Calculated properties

Formula; Space group; Case; Functional; Remark; Result
EuAgSeF; P4/nmm; (101) surface, 11.1 Å film; DFT-HSE06; -; ionization potential 4.77 eV
TaSn2S4Se2; C2/m; sheet, 1-layer slab; rVV10; -; density of states within about 0.2 eV of the Fermi level 0.245 states/eV per atom
BaMgSnAs2 (100) surface; Cmc21; t_film = 4.5 Å; DFT-r2SCAN; -; electron affinity 1.92 eV
Zr3N4; R-3m; P at the N position (3-fold site), site fraction 1/28; r2SCAN+D3(BJ)-ATM; -; substitution energy 1.97 eV
W3Mo3Al2; R32; -; DFT-PBEsol; -; bulk modulus 254 GPa
Cs2KI3; -; (11-20) film, t_film ≈ 10 Å, surface ∥ parent {110}_cubic, outermost Cs → Na; DFT-r2SCAN; -; theoretical smallest direct gap 3.570 eV
Pd2Si; P-62m; Re substituting for Si (site 2 of 2), 5.56% Re; rev-vdW-DF2; -; density of states within about 0.4 eV of the Fermi level 0.273 states/eV per atom
Ru4Ni; Immm; (001) surface, 19.6 Å film; DFT-r2SCAN; -; density of states within about 0.2 eV of the Fermi level 0.979 states/eV per atom
RuCo2Ni2; C2/m; (100) surface, 7.2 Å film; DFT-PBEsol; -; "density of states within about 0.2 eV of the Fermi level 1.645 states/eV per atom; spin polarisation near the Fermi level -37.22 %; largest spin moment on one atom 1.610 μB"
MnPt7Si2 (100) surface; I4/mmm; t_film = 3.9 Å; r2SCAN+rVV10; not the ground state; "density of states within about 0.2 eV of the Fermi level 0.397 states/eV per atom; spin polarisation near the Fermi level -9.67 %; largest spin moment on one atom 4.290 μB"
Fe3Sn; Fm-3m; Zn at the Fe position (next to 4 Fe and 4 Sn), 16.7% Zn substitution; DFT (LDA); -; "density of states within about 0.4 eV of the Fermi level 0.958 states/eV per atom; spin polarisation near the Fermi level -44.32 %; net spin moment of the cell 10.77 μB; largest spin moment on one atom 2.281 μB"
Nb5SiAs2; C2/c; neutral H in an interstitial position, calculated in a cell of 32 atoms; DFT-r2SCAN; -; density of states within about 0.4 eV of the Fermi level 0.507 states/eV per atom
BaPdO3; P63mc; (10-10) surface, 4.9 Å film; HISS; -; theoretical smallest direct gap 4.309 eV
Li2Ba2ZrS5; C2/m; (010) surface, 4.0 Å film; HISS+SOC; -; electron affinity 2.44 eV
Ba2Ir3O9; I23; -; r2SCAN+D3(BJ); -; density of states within about 0.4 eV of the Fermi level 0.516 states/eV per atom
LuPd4; I4/m; -; DFT-r2SCAN; -; volume 16.4 Å³ per atom
KScSeTe; R3m; neutral Te vacancy, 28-atom cell, from the pure elements; DFT-r2SCAN; -; defect formation energy 3.75 eV
InGaN2; Cc; neutral In-on-Ga antisite (site 1 of 2), 32-atom cell, from the pure elements; N12; doubtful: it includes the strain energy of another functional's geometry; defect formation energy 1.22 eV
Ba2AgB2O6; C2/m; Ge at the B position, site fraction 1/6; HISS; doubtful: the average over energy may be far from the value at the Fermi level itself, and can even change the other way; density of states within about 0.4 eV of the Fermi level 0.097 states/eV per atom
Ir4Rh (10-11) surface; R-3m; t_film = 7.0 Å; DFT-r2SCAN; -; work function 5.21 eV
CaAuCu4; F-43m; neutral Ca-on-Au antisite, 24-atom cell; DFT-r2SCAN; -; "mean outward shift of the defect site's first shell of neighbours 0.043 Å; largest shift of a host atom 0.109 Å"
LaGa2Si2; P-3m1; Sb at the Si position, site fraction 1/18; DFT-HSE06; doubtful: it includes the strain energy of another functional's geometry; substitution energy -0.23 eV
Zr3Mn2Zn; P4/mmm; (101) surface, 12.1 Å film; GAM; -; theoretical band gap 0.00 eV
IrSn2; Fm-3m; Pd at the Ir position, site fraction 1/8; DFT-HSE06; -; density of states within about 0.4 eV of the Fermi level 0.324 states/eV per atom